* cubic intermetallic ScMn2 in Fd-3m: HISS (remark: doubtful; without LO-TO splitting) top zone-centre optical mode 212 cm⁻¹
* rhombohedral rubidium lanthanum selenide RbLaSe2 in R-3m, at the lattice parameters of RbLaS2: PBEsol+D3 electron band mass 0.47 mₑ
* tetragonal Mn2IrCo2PdGa2 in P-4m2: r²SCAN cell length a 4.209 Å, c-axis lattice parameter 5.909 Å, density ρ 10.56 g/cc, average nearest-neighbour interatomic distance 2.566 Å
* Ag3GeF7 in R3m, +3% uniaxial strain along [11-20]: evGW@r²SCAN calculated electronic band gap 4.25 eV
* stannite Cu2CdSiTe4 in I-42m: r²SCAN Debye temperature from elastic constants 224.3 K
* monoclinic zinc titanium tin oxide Zn2Ti2SnO8 in C2/m: r²SCAN+rVV10 electron band mass 1.17 mₑ
* cubic intermetallic CrFe2Al in F-43m: r²SCAN Debye temperature from elastic constants 491.2 K
* tetragonal lead cadmium sulfide Pb2CdS3 in I4/mmm: SCAN calculated electronic band gap 0.47 eV
* monoclinic hafnium chromium nitride Hf5CrN6 in C2/m: PBEsol (remark: not the ground state) spin polarisation near the Fermi level 12.38 %
* trigonal Mo2SSeTe2 in P3m1: HSE06+D3(BJ) calculated electronic band gap 0.71 eV
* triclinic C32H34N2O2Te2 in P-1: r²SCANh calculated minimum direct band gap 1.334 eV
* hexagonal Hf4AlC2Se in P-6m2, +1.5% (0001) biaxial strain, out-of-plane dimension fixed: r²SCAN density of states within about 0.2 eV of the Fermi energy 0.181 states/eV per atom, strain energy Es 8.513 meV/atom, average in-plane stress (tensile positive) 5.471 GPa
* cubic Lu4NO3 in Pm-3m, at the lattice parameters of Sc4NO3: HSE06 density of states within about 0.2 eV of the Fermi energy 0.179 states/eV per atom, VRH shear modulus G 168.5 GPa, modulus of elasticity (Hill average) 435.5 GPa, c11 793.9 GPa, c12 127.5 GPa, c44 102.8 GPa
* C40 TiSi2, biaxial ε∥ = +2%, (10-10) plane: LDA density of states within about 0.2 eV of the Fermi energy 0.413 states/eV per atom, strain energy Es 13.47 meV/atom, average in-plane stress (tensile positive) 7.788 GPa
* monoclinic BaSrMgLaTe4 in P2/m: r²SCAN volume per atom 35.1 Å³/atom
* Au4CuIn in F-43m: HSE06 calculated electronic band gap 0.00 eV
* triclinic C6H6In2F2O4 in P-1, pressurized to 1 GPa: HSE06+D3 volume per atom 10.5 Å³/atom
* cubic manganese cobalt boride Mn2Co21B6 in Fm-3m: PBEsol volume per atom 9.3 Å³/atom
* hexagonal palladium platinum germanide PdPtGe in P63mc, biaxial ε∥ = -1.2%, (0001) plane: r²SCAN volume per atom 16.0 Å³/atom
* rhombohedral Zn7S3Te4 in R3m: r²SCAN volume per atom 24.6 Å³/atom
* hexagonal intermetallic Hf3Rh2CoAl3 in P-62m: LDA (remark: doubtful: it includes the strain energy of another functional's geometry) E_form -0.77 eV atom⁻¹
* tetragonal intermetallic TiNi5Cu2 in I4/mmm, +1.6% (001) biaxial strain, out-of-plane dimension fixed: r²SCAN (remark: doubtful: the average over energy may be far from the value at the Fermi level itself, and can even change the other way) density of states within about 0.2 eV of the Fermi energy 0.707 states/eV per atom
* monoclinic intermetallic SrPdIn3Ga in Cm, uniaxial ε_[010] = -1.5%, ε⊥ = 0: PBEsol density of states within about 0.4 eV of the Fermi energy 0.377 states/eV per atom, strain energy Es 1.832 meV/atom, longitudinal stress in uniaxial tension (+) or compression (−) -1.730 GPa
* cubic yttrium arsenide YAs in Pm-3m, at the lattice parameters of YSb: rMS-RPBEl (remark: doubtful) average Fermi velocity 3.921 10⁵ m/s
* hexagonal iron palladium sulfide FePdS2 in P-6m2, [0001] axis strained uniaxially by -2%: LDA (remark: doubtful) volume per atom 14.1 Å³/atom
* tetragonal SiO2 in I41/amd, I41/amd starting geometry: r²SCAN+D3(BJ)-ATM E_form -2.98 eV atom⁻¹ [observed: SiO2 (α quartz, P3121): formation enthalpy = -911 kJ/mol (298.15 K)]
* orthorhombic niobium vanadium antimonide NbV2Sb in Ama2: r²SCAN Debye temperature from elastic constants 419.6 K
* orthorhombic lutetium chloride LuCl3 in Pmmn: optPBE-vdW lowest photon energy hν with α ≥ 10 μm⁻¹ 4.343 eV, optical reflectance for 589 nm light 10.58 %, refractive index at 589 nm 1.964, optical constant k at λ = 589 nm 0.000, refractive index at 193 nm 2.146, optical constant k at λ = 193 nm 0.595
* Sr2Pd2Ag in C2/c: PET-OMAD-S (machine-learned potential) (remark: without LO-TO splitting) top zone-centre optical mode 173 cm⁻¹
* orthorhombic Sc2S2Se in Immm: HSE06 calculated electronic band gap 2.16 eV
* tetragonal intermetallic Nb2MnAu9 in P4/mmm: PBEsol volume per atom 17.1 Å³/atom
* tetragonal intermetallic TaMoCo in I4mm: LDA (remark: doubtful: it includes the strain energy of another functional's geometry) E_form 0.10 eV atom⁻¹